First-principles data

crystal, symmetry, method, result
lanthanum manganese fluoride LaMnF5, #15, r2SCAN+U shifted to the HSE06 gap, "RI at 589 nm (along b) 1.47; c-axis refractive index at 589 nm 1.47; RI (589 nm, ⊥ bc plane) 1.50"
Sr2PdUO6, C2/m, r2SCAN shifted to the HSE06 gap, refractive index at 589 nm in a direction 14° from the a axis 2.10; RI at 589 nm (along b) 2.27; n(589 nm) at 10° from c 2.27
barium bismuth tin sulfide BaBi2SnS6, #146, r2SCAN shifted to the HSE06 gap + spin-orbit coupling, n_o(589 nm) 3.65; c-axis refractive index at 589 nm 3.91
ZnMnO(PO4), C2/c, r2SCAN+U shifted to the HSE06 gap, RI at 589 nm (along b) 1.83; principal refractive index at 589 nm (axis close to the bc-plane normal) 1.87; n(589 nm) at 3° from c 2.03
potassium manganese protactinium oxide KMnPaO5, #15, r2SCAN+U shifted to the HSE06 gap, n(589 nm) at 22° from c 2.11; RI at 589 nm (along b) 2.29; refractive index at 589 nm in a direction 47° from the a axis 2.36
potassium thallium scandium fluoride KTl2Sc3F12, #166, r2SCAN shifted to the HSE06 gap, n_o(589 nm) 1.56; c-axis refractive index at 589 nm 1.61
AuNp(PO4)2, #2, r2SCAN shifted to the HSE06 gap, refractive index at 589 nm in a direction 46° from the a axis 1.79; n(589 nm) at 29° from c 1.95; refractive index at 589 nm in a direction 28° from the b axis 2.44
ordered Cd0.5Zn0.5O, #33, r2SCAN shifted to the HSE06 gap, n_a(589 nm) 2.23; RI at 589 nm (along b) 2.24; c-axis refractive index at 589 nm 2.32
rubidium barium protactinium oxide Rb3Ba2PaO6, #12, r2SCAN shifted to the HSE06 gap, refractive index at 589 nm normal to the ab plane 1.82; n_a(589 nm) 1.87; RI at 589 nm (along b) 1.87
C2H6P2S6, #14, r2SCAN+rVV10 shifted to the HSE06 gap, n(589 nm) at 5° from c 2.11; principal refractive index at 589 nm (axis close to the bc-plane normal) 2.28; RI at 589 nm (along b) 2.36
thallium strontium scandium bromide TlSrScBr6, #163, r2SCAN+rVV10 shifted to the HSE06 gap, n_o(589 nm) 1.95; c-axis refractive index at 589 nm 1.93
barium titanium selenide Ba2TiSe4, #62, r2SCAN+rVV10 shifted to the HSE06 gap, n_a(589 nm) 2.80; RI at 589 nm (along b) 2.87; c-axis refractive index at 589 nm 2.74